Simulation summary

crystal	case	theory	remark	oxygen-17 quadrupolar coupling C_Q [MHz]	electric field gradient asymmetry parameter
reduced-density amorphous InGaZnO4 (ρ = 5.53 g cm⁻³)	O atom (bonded to 2 In and 1 Zn; 3.76 Å from the defect) at interstitial H (charge +1; as a hydroxyl; nearest metals In at 2.5 Å, Zn at 2.6 Å, In at 2.6 Å, Zn at 2.7 Å and Ga at 2.9 Å)	r²SCAN	such values missed their lab check; a learned potential made the glass; includes a lasting rearrangement of the glass	5.01	0.29